First-principles data

[RPBE on rescaled rev-vdW-DF2 geometries] Pd in place of one Si atom 0.5 Å below the Si-terminated tetragonal MoSi2(112) surface (remark: the same calculation in rev-vdW-DF2 missed its lab check on pure metals): substitutional formation energy E_form (Pd supplied by solid palladium, Si removed to solid silicon) = -0.22 eV, impurity segregation energy, E(this site) − E(same site type 4.4 Å deep) = -2.44 eV